Computed values

| formula | symmetry | method | remark | result |
|---|---|---|---|---|
| L12 Pt3Ni | - | PBEsol | doubtful | near-Fermi-level density of states (DOS, window half-width ≈ 0.2 eV) 1.586 states/eV per atom; mean Fermi velocity ⟨vF⟩ 2.945 10⁵ m/s; spin polarization around the Fermi energy -43.72 % |
| Mg6LaHf | #123 | r²SCAN-L | - | E_f 0.03 eV per atom |
| YTiSe | P4/nmm | MACE-MPA-0 (machine-learned potential) | - | average volume per atom 22.7 A^3/atom |
| nickel stannate | #161 | rigid-ion Morse (force field) | not the ground state; without LO-TO splitting | ω_max(Γ) 797 cm^-1 |